Calculated properties

- monoclinic ZrO2, oxygen vacancy, charge -1, spin 1/2, on the O site with 4 Zr at a mean 2.21 Å, about C1 symmetry, nucleus: Zr with 6 O at 2.03 to 2.32 Å, 3.31 Å from the atom with the most spin: r2SCAN on HSE06 geometries (remark: hardly checked against measurements for such a metal; the orbital term is left out, and may be large; the isotropic part lacks core polarization; in a test radical the isotropic part was over 25% off the all-electron value) ⁹¹Zr anisotropic hyperfine coupling constant b (A∥ = a + 2b) 3.30 MHz
- polycrystalline face-centred cubic Ag wire with a 2-nm nonconductive liner, depth-to-width ratio 2, at 295 K, specularity p = 0, grain length equal to conductor width: PBEsol + a Boltzmann-Landauer line model (remark: not checked against measurements; some of the line model's inputs missed their lab checks; the grain boundaries' resistance may not be converged; the grain boundaries' resistance may depend on the cell) R/L (w_trench = 10 nm) 1250 Ω/μm, R/L (w_trench = 15 nm) 273 Ω/μm, R/L (w_trench = 20 nm) 105 Ω/μm, R/L (w_trench = 50 nm) 7.26 Ω/μm
- HBr/m-HfO2(-111) at a coverage of 6.9 HBr per nm², starting from the clean surface, surface unit cell of 1.31 nm²: rev-vdW-DF2//r2SCAN+rVV10 (remark: a rebuilt layer, which a real surface needn't reach) vacuum level shift relative to the unmodified surface, referenced to the electrostatic potential deep in the slab 1.06 eV
- substitutional N on the O site in amorphous In-Zn-O (In:Zn = 1:1), 4-fold O site, pre-defect In–O distances 2.08/2.09/2.26/2.33 Å: r2SCAN (remark: a learned potential made the glass; not checked against measurements, and a related check on crystals missed; one site in one model; includes a lasting rearrangement of the glass) O-vacancy filling reaction energy vs. ½N2 (q_empty = +2, q_filled = -1, EF at CBM, favorable below zero) 2.50 eV
- gaseous Ta(NtBu)(OH)2⁻, singlet, anion of: (tert-butylimido)dihydroxotantalum: ωB97X-D3(BJ) d(Ta–N) 1.792 Å, Ta–O distance (center to ligand) 1.958 Å, nitrogen–tantalum–oxygen angle 119 degrees, bond angle ∠(O–Ta–O) 122 degrees
- Ca4Zr3O10 member of the Ruddlesden-Popper homologous series, space group P21/c, zero stress: r2SCAN+rVV10 (remark: not checked against measurements; the Ruddlesden-Popper cell can't hold tilts that may lower it) CN_eff(Zr) 6, maximum Zr displacement from the ideal position 0.16 Å, maximum O displacement from the ideal position 0.69 Å
- aqueous cleavage of the B-O bond of B(OH)2-OSi(OH)3 (a cluster model of borosilicate glass) by HF with HCl, associative mechanism, 3 additional explicit waters, preformed etchant complex at 1 mol/L: PBE0-D3(BJ)/SMD//B3LYP-D4 (remark: this method missed its lab check; in ωB97M-V/SMD it lies below a neighboring minimum, so is no barrier from that side) G_rel of the 2nd TS (H transfer, 25 °C, reference: reactants at infinite separation) 16.0 kJ/mol
- gas-phase silylation WH2Cp2 + SiH4 → WH(SiH3)Cp2 + H2: ωB97X-D3(BJ) newly formed W–Si bond distance in product 1 2.52 Å, MBO of the newly formed W–Si bond in product 1 0.95, first product's Hirshfeld charge on tungsten 0.15 e, bond length d_H-H (new bond in product 2) 0.76 Å, H–H Mayer bond order (newly formed bond, second product) 1.00